DFT results

Task: estimate the r²SCAN+rVV10//rev-vdW-DF2 result for the reaction SiCl2F* → SiClF* + Cl* on Si/Ti-terminated C54-TiSi2(131) (axes a < b < c) (remark: not checked against measurements).
Answer: reaction energy (each species adsorbed separately) -0.94 eV